* glassy InGaZnO₄, Zn atom (neighbours O at 1.90, 1.97 and 2.03 Å; H at 1.71 Å; nearest metal Ga at 2.93 Å; 1.71 Å from the defect) at an O vacancy holding two H (charge 0; as two H on metals; the missing O was bonded to 2 In, 1 Ga and 1 Zn; nearest metals In at 2.1 Å, Zn at 2.2 Å, Ga at 2.3 Å, In at 2.6 Å and Zn at 3.0 Å): DFT-r2SCAN (remark: not checked against measurements; a learned potential made the glass; with the core hole its sign may differ) initial-state contribution to the Zn 1s binding energy shift from the average over Zn atoms in the defect-free film 0.74 eV, Zn 1s binding energy shift in the initial-state approximation, relative to the same atom without the defect 0.65 eV